Computed values

With r2SCAN, we obtain for RbYIn2Br6 (R3) (+0.8% biaxial strain in the (10-10) plane) a volume of 39.6 Å³ per atom.